Formula, Space group, System, Theory, Result
MnAu2Al, P63/mmc, -, optB88-vdW, electronic density of states near the Fermi level (within about 0.4 eV) 0.390 states/eV per atom; spin polarisation in the vicinity of the Fermi level -26.99 %; largest local magnetic moment (spin contribution) 4.047 Bohr magnetons
Li2SiS3, Cmc21, -, HSE06, orientationally averaged effective hole mass (harmonic average) 1.135 m₀
La8Bi2AsP3Te2, C2/m, -, HSE12s, V/N 31 Å^3/atom
Mg8Pd2Sn3, Cmmm, "(100) surface, 8.7 Å film", HSE06, E_vac − EF 4.0 eV
Sc2ZrO(10-10) slab, P63/mmc, t_film = 10.9 Å, r2SCAN+D3(BJ), calculated band gap 0.0 eV
Hf2VC3, I4/mmm, -, optB88-vdW, electronic density of states near the Fermi level (within about 0.2 eV) 0.388 states/eV per atom
Ba2HfZrS6, P4mm, -, LDA, V/N 24 Å^3/atom
V4Co4Ni, I4/mmm, -, r2SCAN, electronic density of states near the Fermi level (within about 0.4 eV) 1.123 states/eV per atom; mixing enthalpy with respect to I4/mmm V4Co5 and I4/mmm V4Ni5 7.372 meV atom⁻¹